First-principles data

FeMgRb2H6 (P-3m1, No. 164), neutral H vacancy defect, 60-atom cell by B1WC (remark: doubtful: the run may have ended in a false, metastable or unconverged electronic or spin state) → theoretical largest energy gap near the Fermi level 2.293 eV, theoretical energy of the lowest unoccupied state relative to the highest occupied state 2.293 eV, max. atomic spin moment ms 0.748 μB
In5Y4Ba(101) (P4/mmm, No. 123), 11.1 Å film by SOGGA (remark: doubtful: it includes the strain energy of another functional's geometry) → surface formation energy 1.16 J/m²
VHfSe3Te (Cm, No. 8), freestanding sheet, 1 layer by GGA-PBEsol (remark: doubtful: it includes the strain energy of another functional's geometry) → E_f -0.82 eV atom⁻¹
Mg2Si (Fm-3m), Ir substituting for Mg, 1 in 32 by LAK (remark: doubtful: it includes the strain energy of another functional's geometry) → substitution energy 1.25 eV
Al5As2Sb3 (Cm, No. 8), neutral Al vacancy defect (site 5 of 5), 70-atom cell, from the pure elements by HSE (remark: doubtful: it includes the strain energy of another functional's geometry) → formation energy E_f 3.71 eV
Cd5PbS2Se4 (Cm, No. 8) by r²SCAN → cell length a 18.82 angstrom, length of lattice vector b 4.304 angstrom, c lattice constant 8.748 angstrom
Ga4Pt2RhBa(10-10) (R-3m, No. 166), 6.1 Å film by HISS (remark: doubtful: it includes the strain energy of another functional's geometry) → surface formation energy 1.20 J/m²
SnYCsCl6(11-20) (P312, No. 149), 7.2 Å film by GGA-PBEsol → E_vac − E_VBM 6.71 eV